Calculated properties

Calculations on PtCs₂S₂ (space group Immm) with MACE-MPA-0+D3(BJ) (machine-learned potential) yield a volume of 28.4 Å3/atom.
Calculations on HgBeMg₂Te₄ (space group P4̄2m) with DFT-PBEsol yield a volume of 30.4 Å3/atom.
Calculations on ZnHg₃Se₄ (space group I4̄2m) with sX-LDA yield a volume of 26.9 Å3/atom.
With rSCAN, we obtain for In2Sb (space group P63/mmc) a volume of 27.3 Å3/atom.